DFT results

Crystal; Case; Theory; Remark; log10 of the net rate per site in s⁻¹ at 150 °C, for this reaction in the absence of competing ones; log10 of the net rate per site in s⁻¹ at 250 °C, for this reaction in the absence of competing ones; log10 of the net rate per site in s⁻¹ at 350 °C, for this reaction in the absence of competing ones; log10 of the net rate per site in s⁻¹ at 450 °C, for this reaction in the absence of competing ones
monoclinic HfO2(-111) chlorinated to 2.3 Cl/nm² at terminal sites and 6.9 Cl/nm² at bridging sites; reaction Cl* + Hf(NEtMe)4 → NEtMe* + HfCl(NEtMe)3 (Hf(NEtMe)4 = tetrakis(ethylmethylamido)hafnium), 1.31 nm² cell, gas at 10 Pa; transition-state theory on r²SCAN+rVV10; "this method missed its lab check on sticking probabilities; includes the strain of a crowded layer"; -16.8; -14.7; -13.3; -12.2